{"formula": "Zr3AsTe3", "sg": "P63/m", "case": "(11-20) surface", "xc": "DFT-r2SCAN", "work function [eV]": 4.32}